Calculated properties

Within r²SCAN, Ca₂Rh₁₂Sb₇ (space group P6̄) is found to have a shear modulus of 37 GPa and a Young's modulus of 103 GPa.
Within r²SCAN, La₃Rh₄Ge₄ (space group Immm) is found to have a shear modulus of 44 GPa and a Young's modulus of 117 GPa.
La₃HgO (space group Pm3̄m) was studied in r²SCAN, where its shear modulus equals 35 GPa and its Young's modulus equals 91 GPa.
Within r²SCAN, SrZnAsF (space group P4/nmm) is found to have a shear modulus of 34 GPa and a Young's modulus of 87 GPa.